Q: What does hybrid DFT (HSE06) give for rhombohedral TlInBr2 (space group R-3m, no. 166)?
A: The calculated E_gap is 2.08 eV.

Q: What does DFT (r2SCAN) give for tetragonal RbCu4S3 (space group P4/mmm, no. 123)?
A: The S p-orbital weight at the Fermi level EF is 48 %.